[r²SCAN+rVV10] Si(110), with one H on each top Si atom, after adsorbing 0.8 HCl per nm², removal of one surface atom as SiCl(g), 1.25 nm² cell (remark: not checked against measurements; a rebuilt layer, which a real surface needn't reach; an upper bound): lowest-energy removal cost among the sites examined, any ligands taken off the surface = 5.74 eV